Calculated properties

One impact of a neutral 50 eV Ar atom on (2×1)-reconstructed silicon (100) surface with one chlorine atom bonded to each dimer atom (incident at 55° from the normal, on a line that passes 0.91 Å from Cl 1.9 Å above the top and 1.65 Å from Si 1.2 Å below the top, slab at 0 K, depths below the host's highest atom, negative above it) was studied in r2SCAN molecular dynamics (remark: one trajectory, not a mean), where its depth of the projectile (at 25.9 fs) equals -3.34 Å, its depth of the projectile (at 30.2 fs) equals -2.98 Å, its depth of the projectile (at 37 fs) equals -2.50 Å, its depth of the projectile (at 70.9 fs) equals -1.28 Å, its depth of the projectile (at 131.6 fs) equals 0.52 Å and its depth of the projectile (at 210.2 fs) equals -1.30 Å.
One impact of a neutral 25 eV Ar atom on TiN(111), with a full layer of O in the places of the next N (incident along the normal, on a line that passes 0.46 Å from O 0.9 Å above the top and 1.34 Å from Ti at the top, slab at 0 K, depths below the host's highest atom, negative above it) was studied in r2SCAN molecular dynamics (remark: one trajectory, not a mean), where its depth of the projectile (at 1.2 fs) equals -4.20 Å, its depth of the projectile (at 7.1 fs) equals -3.55 Å, its depth of the projectile (at 13 fs) equals -2.91 Å, its depth of the projectile (at 20.4 fs) equals -2.20 Å, its depth of the projectile (at 23.1 fs) equals -2.00 Å and its depth of the projectile (at 32.2 fs) equals -1.56 Å.